At the LDA level, the (110) surface plane of CsCl-type MnRh (4.2 Å film) shows a mean nearest-neighbour (NN) spacing of 2.496 Å, a slab thickness d between the centres of the outermost atoms of 2.220 Å and a minimum distance between any two atoms of 2.496 Å.
At the GGA-PBE level, the (11-20) surface of WPb2 [P6222] (10.2 Å film) shows a mean nearest-neighbour (NN) spacing of 2.770 Å, a slab thickness d between the centres of the outermost atoms of 9.819 Å and a minimum distance between any two atoms of 2.339 Å.
At the GGA-PBE level, a slab cut parallel to the (0001) plane of AuAg₃ (about 7 Å thick, with Pt for the outermost Ag) shows a mean nearest-neighbour (NN) spacing of 2.868 Å, a height difference Δz between the highest and lowest atoms of 4.811 Å and a d_NN between a substituted site and the rest of the film of 2.854 Å.
According to GGA-PBE, the (100) surface of CoPdNi [I4mm] (3.9 Å film) has a mean nearest-neighbour (NN) spacing of 2.412 Å, a slab thickness d between the centres of the outermost atoms of 2.789 Å and a minimum distance between any two atoms of 2.226 Å.
At the GGA-PBE level, the (111) surface of Pd [Fm-3m] (4.6 Å film) shows a mean nearest-neighbour (NN) spacing of 2.786 Å, a slab thickness d between the centres of the outermost atoms of 2.294 Å and a minimum distance between any two atoms of 2.786 Å.
At the PBE+D3(BJ) level, a sheet of 2H-SnS2 [P-3m1] (2 layers) shows a mean nearest-neighbour (NN) spacing of 2.584 Å, a height difference Δz between the highest and lowest atoms of 8.786 Å and a mean interlayer distance of 5.822 Å.
According to GGA-PBEsol, the (010) surface of CaMgC2N4 [C2/m] (5.2 Å film) has a mean nearest-neighbour (NN) spacing of 1.474 Å, a slab thickness d between the centres of the outermost atoms of 3.524 Å and a minimum distance between any two atoms of 1.226 Å.
According to GGA-PBEsol, the (001) surface plane of Ba₂CuO₃ [Immm] (6.5 Å film) has a mean nearest-neighbour (NN) spacing of 2.184 Å, a slab thickness d between the centres of the outermost atoms of 3.805 Å and a minimum distance between any two atoms of 1.896 Å.